When interstitial H in AlSb (F-43m) (charge +1) is calculated with DFT (PBEsol) (remark: rough, as an atom is too loosely held to be harmonic), the on-site spring constant k_min of hydrogen in the most compliant direction is 0.2 eV/Å², the on-site IFC of H (intermediate axis) is 0.3 eV/Å² and the on-site force constant of H along the stiffest direction is 11.5 eV/Å². We ran r2SCAN meta-GGA on Hᵢ in zinc blende GaSb (charge +1) (remark: rough, as an atom is too loosely held to be harmonic) and found that its on-site spring constant k_min of hydrogen in the most compliant direction is 0.4 eV/Å², its on-site IFC of H (intermediate axis) is 0.4 eV/Å² and its on-site force constant of H along the stiffest direction is 11.7 eV/Å².